DFT results

Q: What does a collision-limit estimate on ωB97M-V//PBE0-D3(BJ) give for the gas-phase reaction Rh(Me-amd)(C2H4)2 → Rh(Me-amd)(C2H4) + C2H4 (Me-amd: N,N'-dimethylacetamidinato) (remark: not checked against measurements)?
A: The log₁₀ of the upper-bound high-pressure-limit rate coefficient in s⁻¹ at 200 °C is 2.6.